Computed values

surface-chlorinated rutile-type TiO2(110) with Cl areal densities of 2.6 nm⁻² (terminal) and 2.6 nm⁻² (bridging), etch step *TiCl + HF(g) → *TiCl-F + H (on 1 O) (HF splitting its H-F bond), 1.15 nm² cell by r2SCAN+rVV10 (remark: includes the strain of a crowded layer; sensitive to the slab's thickness; the saddle covers only a later part of the step; the saddle may be that of another motion) => r(Ti-F) at the TS, bond formed 2.25 Å, interatomic F-H distance in the activated complex (bond cleaved by the reaction) 0.94 Å, lower bound on the imaginary frequency of the transition state 285 cm-1